Calculations on Hf1 Pt2 Se5 Te1 [Cm] with r2SCAN+D3(BJ) yield a heat of formation of -0.71 eV atom⁻¹.